{"compound": "Heusler ZrCo2Sn", "space_group": "Fm-3m", "system": "(110) surface, 8.8 Å film", "method": "PBEsol", "γ_surf [J/m^2]": 1.78}
{"compound": "sodium lithium scandium telluride (NaLiSc2Te4)", "space_group": "P4/mmm", "method": "PBE", "K_0 [GPa]": 46}
{"compound": "ordered GaTe0.5Se0.5", "space_group": "P3m1", "method": "PBE+D3(BJ)", "hole conductivity effective mass (directional harmonic mean) [m0]": 0.175, "isotropic shear modulus μ (Hill approximation) [GPa]": 17.85, "E_Hill [GPa]": 44.47, "elastic modulus C11 [GPa]": 77.47, "elastic modulus C12 [GPa]": 20.93}
{"compound": "gallium indium oxide (GaInO3)", "space_group": "R-3", "method": "PBEsol", "isotropic shear modulus μ (Hill approximation) [GPa]": 74.66, "E_Hill [GPa]": 198.0, "elastic modulus C11 [GPa]": 323.0, "elastic modulus C12 [GPa]": 160.0, "elastic modulus C13 [GPa]": 120.0, "elastic modulus C33 [GPa]": 272.6}
{"compound": "Al3InC2O2", "space_group": "P3m1", "method": "HSE06", "theoretical energy band gap [eV]": 0.00}
{"compound": "Cd3S2Se", "space_group": "P-3m1", "method": "LAK", "density of states within about 0.4 eV of the Fermi energy [states/eV per atom]": 0.041}
{"compound": "manganese zinc chloride (MnZnCl4)", "system": "two-dimensional crystal", "method": "r2SCAN", "VBM depth below vacuum [eV]": 6.86}
{"compound": "ordered AlSe0.5S0.5", "space_group": "Pmn21", "method": "PBE", "E_f [eV atom⁻¹]": -0.74}